[PBEsol] kotulskite (PdTe) (P6_3/mmc, no. 194), Nb at the Pd position, 1 out of 16: substitutional energy = 0.7 eV
[BLYP] NiZnAs (F-43m, no. 216), neutral antisite Ni on the As sublattice, 24-atom supercell: electronic DOS in a window of about ±0.4 eV centered on the Fermi energy = 0.525 states/eV per atom